First-principles data

With r²SCAN, we obtain for interstitial He in CoAl (Pm-3m) (most stable site, He next to 2 Co) (remark: run without spin, though r2SCAN would give the crystal moments) a ħω_min of the three He normal modes (frozen host) of 60 meV, an energy quantum of the second-highest of the three localised helium vibrations with the host held fixed of 60 meV and a highest He vibrational frequency ħω in the rigid-lattice approximation of 79 meV.
Calculations on He trapped at a vacancy in Ta (Im-3m) (He next to 14 Ta) with r²SCAN yield a ħω_min of the three He normal modes (frozen host) of 31 meV, an energy quantum of the second-highest of the three localised helium vibrations with the host held fixed of 31 meV and a highest He vibrational frequency ħω in the rigid-lattice approximation of 31 meV.
With r²SCAN, we obtain for a He interstitial defect in Ni3Si (Pm-3m, no. 221) (energetically preferred site, He with 3 Ni and 1 Si neighbors) a ħω_min of the three He normal modes (frozen host) of 63 meV, an energy quantum of the second-highest of the three localised helium vibrations with the host held fixed of 74 meV and a highest He vibrational frequency ħω in the rigid-lattice approximation of 74 meV.
With r²SCAN, we obtain for diffusion of interstitial He in Ni2Al3 (P-3m1, no. 164) (rate-limiting transition state for 3D diffusion, He with 2 Ni and 1 Al neighbors) a lower vibrational energy ħω of He perpendicular to the migration path (host atoms fixed) of 56 meV and a higher vibrational energy ħω of He perpendicular to the migration path (host atoms fixed) of 81 meV.